- ordered GaP0.625As0.375 (#160), neutral Ga-on-P antisite defect (site 2 of 5), supercell size: 48 atoms: r²SCAN+D4 (remark: doubtful: the moment doesn't fit the electron count, so bands are partly filled on this k-mesh) computed largest energy gap near the Fermi level 0.700 eV, computed HOMO-LUMO gap 0.000 eV
- Au4AgSn (#12): SevenNet-0 (machine-learned potential) lowest ω_opt(Γ) (< 0 if imaginary) 20.90 cm⁻¹
- Y3LuW4N12 (#5): SevenNet-l3i5 (machine-learned potential) bulk elastic modulus 90 GPa
- CoPO4 (Pnma), Ni substituting for Co, 25% Ni: DFT-r2SCAN (remark: not the ground state; doubtful: two programs disagree under PBEsol) total spin magnetic moment of the cell 13 μ_B, largest local magnetic moment (spin contribution) 3.029 μ_B
- Nb5Mo4Al (#123), (110) face, 6.9 Å slab: DFT-HSE06 work function 4.72 eV
- HfTiTe3 (#11): DFT-r2SCAN near-Fermi-level density of states (DOS, window half-width ≈ 0.4 eV) 0.606 states/eV per atom
- Nb11W (#71), neutral Nb-site vacancy (site 4 of 5), supercell size: 36 atoms: DFT-HSE06 near-Fermi-level density of states (DOS, window half-width ≈ 0.4 eV) 1.044 states/eV per atom
- YRhZn3Cd (R3m): DFT-PBEsol computed bandgap 0.26 eV
- SrCaHgP2 (#36), (110) face, 12.3 Å slab: DFT-HSE06 CBM depth below vacuum 2.06 eV
- TiCo2Al2 (I4mm): PET-OMat-S (machine-learned potential) volume per atom 12.9 Å3/atom
- Hf4O (#221), substitutional Ti impurity at the Hf site (14-fold site), site fraction 1/32: HISS near-Fermi-level density of states (DOS, window half-width ≈ 0.4 eV) 0.446 states/eV per atom
- Cs2PtSSe (Imm2): DFT-HSE06 computed largest energy gap near the Fermi level 2.190 eV, computed HOMO-LUMO gap 2.190 eV
- ScBi2S4Cl (#12), (010) face, 3.9 Å slab: DFT-HSE06 computed smallest valence-to-conduction band gap at the same k-point 3.325 eV
- orthorhombic GdCrO3, (100) face, 11.0 Å slab: HISS (remark: not the ground state) net magnetic moment μ 2.00 μB per atom
- UAsS (#129), (100) face, 7.6 Å slab: DFT-r2SCAN net magnetic moment μ 0.77 μB per atom
- K2TaBr4I2 (I4/mmm): DFT-PBEsol computed bandgap 0.00 eV
- Y2PtCu4Ga3 (#115), neutral Pt-on-Ga antisite defect (5-fold site), 30-atom host supercell, chemical potentials taken from the elemental phases: DFT-PBEsol formation enthalpy -0.04 eV
- CaZn2GaSi (#119), (100) face, 4.0 Å slab: DFT (LDA) (remark: doubtful) near-Fermi-level density of states (DOS, window half-width ≈ 0.2 eV) 0.433 states/eV per atom
- güggenite (MgCu2O3), (010) face, 9.3 Å slab: DFT-PBEsol work function 5.49 eV
- InBiS2 (#12), (010) face, 7.4 Å slab: DFT-PBEsol surface energy σ 0.31 J/m^2
- La8PtPd5 (#82), neutral La-site vacancy (next to 2 Pd and 1 Pt), 28-atom host supercell, chemical potentials taken from the elemental phases: DFT-r2SCAN formation enthalpy 1.86 eV
- GeO2 (C2/m), (001) surface, 10.6 Å film: HISS computed bandgap 5.69 eV [expt.: bulk GeO2 (rutile, P42/mnm): band gap = 4.68 eV]
- ordered Cd0.5Hg0.5S0.25Se0.75 (#6), neutral Cd-site vacancy (next to 1 S and 3 Se), supercell size: 32 atoms: DFT-HSE06 computed largest energy gap near the Fermi level 0.796 eV, computed HOMO-LUMO gap 0.000 eV
- TiCu2Al4 (#160): DFT-HSE06 computed bandgap 0.00 eV
- BaGa5 (#191), (10-10) face, 7.9 Å slab: rev-vdW-DF2 (remark: doubtful) near-Fermi-level density of states (DOS, window half-width ≈ 0.2 eV) 0.298 states/eV per atom
- MoRu4Co3 (Cmm2): DFT-r2SCAN near-Fermi-level density of states (DOS, window half-width ≈ 0.4 eV) 0.979 states/eV per atom, near-EF spin polarization -7.48 %, largest local magnetic moment (spin contribution) 1.480 μ_B
- La8Ru3Pt2 (P-1), neutral Pt-on-La antisite (next to 2 Pt and 2 Ru), 26-atom cell, from the pure elements: DFT-PBEsol formation enthalpy 0.57 eV
- HfCoAl2, (001) thin film, ≈13-Å-thick layer with the outermost Al substituted by In, indices in the ordered crystal's lattice basis: DFT-r2SCAN work function 3.91 eV
- Mg3VRh4 (#166), (10-10) face, 3.7 Å slab: PET-OMat-S (machine-learned potential) surface energy σ 1.76 J/m^2
- YMnGe (#62), substitutional Mo impurity at the Mn site, site fraction 1/8: MS1 (remark: doubtful: it includes the strain energy of another functional's geometry) substitution energy 0.81 eV
- ordered YSc1.5Ga0.5N3 (#12), (100) face, 20.6 Å slab: DFT-HSE06 CBM depth below vacuum 2.14 eV
- ordered In0.375Ga0.125Al0.5Sb0.375As0.625 (#6): DFT-r2SCAN directionally averaged hole effective mass (harmonic mean) 0.141 mₑ, mixing enthalpy with respect to Pm In3GaAl4Sb8 and Pm In3GaAl4As8 22.31 meV atom⁻¹